First-principles data

compound; symmetry; functional; elastic stiffness C11 [GPa]; elastic stiffness C12 [GPa]; elastic stiffness C13 [GPa]; elastic stiffness C22 [GPa]; elastic stiffness C23 [GPa]; elastic stiffness C33 [GPa]
orthorhombic SrSnO3; Pnma, #62; r2SCAN; 269; 97.4; 109; 274; 117; 271